{"compound": "Ru(0001)-(2×2) with 0.25 ML of O in hcp sites", "system": "surface Ru atom (bonded to H, O and 9 Ru; 1.1 Å below the adsorbate-free surface's top heavy atom; one of 2 alike) beside reacted SiH3(NiPr2) (split into C6H14NSi (on O and Ru) and 3 × H (on Ru)), θ = 0.99 nm⁻²", "method": "PBEsol ΔSCF on r²SCAN+rVV10 geometries", "remark": "its lab check passed, but had no case like this; other products may be lower", "Ru 3d5/2 core-electron binding energy (CEBE) from EF on a scale anchored to one measured line [eV]": 279.99, "Ru 3d5/2 CLS relative to the substrate component [eV]": -0.01}
{"compound": "clean (110) surface of RuAl", "system": "surface Ru atom (bonded to H, 6 Al and 4 Ru; level with the adsorbate-free surface's top heavy atom; one of 2 alike) beside reacted HI (split into I (on Ru) and H (on Ru)), θ = 1.00 nm⁻²", "method": "r²SCAN ΔSCF on r²SCAN+rVV10 geometries", "remark": "its lab check passed, but had no case like this; its calibration, in a metal, may not carry over; other products may be lower", "Ru 3d5/2 core-electron binding energy (CEBE) from EF on a scale anchored to one measured line [eV]": 278.61}